Crystal  System  Functional  Remark  Ground-state Bader charge of Ta [e]  Bader charge of Ta with the core hole (hole charge included) [e]
structurally distorted (100)-oriented cubic TaN with a bare surface  surface Ta atom (bonded to H and 5 N; 0.5 Å below the adsorbate-free surface's top heavy atom) beside reacted AsH3 (split into AsH2 (on Ta) and H (on Ta)), adsorbate coverage of 0.65 per nm²  r2SCAN on r2SCAN+rVV10 geometries  the thin slab distorts; the surface is metastable, as it has a lower form; other products may be lower  2.01  1.48